First-principles data

RhNiAs (P4/nmm, no. 129), (100) surface, slab thickness = 3.6 Å
functional: DFT-PBEsol
mean distance to the nearest neighbour: 2.387 Å
distance between the film's outermost nuclei: 2.065 Å
shortest distance between two atoms: 2.375 Å

TiW (Cmmm, no. 65), (100) surface, slab thickness = 4.7 Å
functional: DFT-PBEsol
mean distance to the nearest neighbour: 2.606 Å
distance between the film's outermost nuclei: 2.988 Å
shortest distance between two atoms: 2.566 Å

Mn2ZnAl (P4/mmm, no. 123), (110) surface, slab thickness = 5.7 Å
functional: DFT-PBEsol
mean distance to the nearest neighbour: 2.560 Å
distance between the film's outermost nuclei: 4.071 Å
shortest distance between two atoms: 2.538 Å

InAl2As3 (I-4m2, no. 119), (100) surface, slab thickness = 6.1 Å
functional: DFT (LDA)
mean distance to the nearest neighbour: 2.475 Å
distance between the film's outermost nuclei: 4.697 Å
shortest distance between two atoms: 2.435 Å

WRuO4, film, in (010) orientation,, approximately 14 Å in thickness, {110}-oriented in the parent tetragonal frame, sulfur in place of the outermost oxygen
functional: DFT-PBEsol
mean distance to the nearest neighbour: 1.980 Å
height between the outermost atoms: 14.22 Å
distance from a replaced site to the nearest atom of the rest of the film: 2.383 Å

Te8S (C2), (100) surface, 14.7 Å film
functional: DFT-PBEsol
mean distance to the nearest neighbour: 2.729 Å
distance between the film's outermost nuclei: 13.08 Å
shortest distance between two atoms: 2.415 Å

HgZnSeTe (P3m1), (11-20) surface, 10.8 Å film
functional: DFT (r2SCAN)
mean distance to the nearest neighbour: 2.524 Å
distance between the film's outermost nuclei: 9.009 Å
shortest distance between two atoms: 2.371 Å

CSi3 (P3m1, no. 156), (11-20) surface, slab thickness = 5.1 Å
functional: DFT-PBE
mean distance to the nearest neighbour: 1.980 Å
distance between the film's outermost nuclei: 4.401 Å
shortest distance between two atoms: 1.801 Å

B2NP (P3m1, no. 156), (11-20) surface, slab thickness = 4.3 Å
functional: DFT-PBEsol
mean distance to the nearest neighbour: 1.596 Å
distance between the film's outermost nuclei: 3.519 Å
shortest distance between two atoms: 1.435 Å

CsLuS2 (R-3m, no. 166), (11-20) surface, slab thickness = 7.9 Å
functional: DFT (r2SCAN)
mean distance to the nearest neighbour: 2.811 Å
distance between the film's outermost nuclei: 7.093 Å
shortest distance between two atoms: 2.527 Å

dhcp palladium (P63/mmc, no. 194), (10-10) surface, slab thickness = 9.5 Å
functional: DFT-PBEsol
mean distance to the nearest neighbour: 2.688 Å
distance between the film's outermost nuclei: 8.045 Å
shortest distance between two atoms: 2.683 Å

Al2Si2O7 (C2/c), (001) surface, 13.2 Å film
functional: DFT-PBEsol
mean distance to the nearest neighbour: 1.646 Å
distance between the film's outermost nuclei: 11.62 Å
shortest distance between two atoms: 1.597 Å

BiSb3Te6 (Cm, no. 8), 2D sheet, 1-layer slab
functional: PBE+D3(BJ)
mean distance to the nearest neighbour: 3.020 Å
height between the outermost atoms: 7.475 Å
lattice constant a: 4.264 Å
lattice constant b: 7.396 Å

L12 PtNi3 (Pm-3m, no. 221), (111) surface, slab thickness = 10.6 Å
functional: DFT-PBE
mean distance to the nearest neighbour: 2.547 Å
distance between the film's outermost nuclei: 8.460 Å
shortest distance between two atoms: 2.517 Å

ZrSnSe4 (P2/m), sheet, 1 layer
functional: PBE+D3(BJ)
mean distance to the nearest neighbour: 2.702 Å
height between the outermost atoms: 3.227 Å
lattice constant a: 3.728 Å
lattice constant b: 6.714 Å

Ti2CN (P4/mmm, no. 123), (110) surface, slab thickness = 4.2 Å
functional: DFT-PBEsol
mean distance to the nearest neighbour: 2.056 Å
distance between the film's outermost nuclei: 2.205 Å
shortest distance between two atoms: 2.022 Å